| Crystal | Space group | Case | Functional | Formation enthalpy [eV] |
|---|---|---|---|---|
| W3Ti3Sb2 | No. 155 | neutral Ti antisite on the Sb site, 32-atom supercell, referenced to the pure elements | PET-MAD-S 1.6 (machine-learned potential) | 0.40 |